Computed values

[r2SCAN] Ba3Ti3O6(BO3)2 (P-62m, No. 189): high-frequency dielectric constant ε∞ = 4.59, lowest optical phonon frequency at Γ = -157 1/cm, highest optical phonon frequency for q → 0 including the nonanalytic term = 1375 1/cm
[r2SCAN] NaSrCaAu2 intermetallic (P42/mnm, No. 136): volume per atom = 27.7 Å3/atom
[G0W0 from r2SCAN] InPF6 (R-3, No. 148), gap: G0W0: theoretical lowest direct QP bandgap (G0W0, before subtracting the exciton binding energy) = 8.56 eV
[r2SCAN] Rb3Au3Zn4 intermetallic (P21/m, No. 11), (001) facet: work function φ = 1.35 eV